Simulation summary

K3P [P63/mmc], (10-11) surface, 8.9 Å film; PBE; E$_{vac}$ − E$_{CBM}$ 2.1 eV
Hf$_2$ZrSe$_6$, ultrathin sheet; HSE06@PBE; E$_{vac}$ − E$_{CBM}$ 4.6 eV
CdIn$_2$Se$_4$ [I$\bar{4}$2m], (101) slab, film thickness 5.2 Å; PBEsol; E$_{vac}$ − E$_{CBM}$ 4.9 eV
Li$_3$Bi, (0001)-cut slab, ~8 Å thick, outermost Li replaced by Na; HSE03; E$_{vac}$ − E$_{CBM}$ 1.8 eV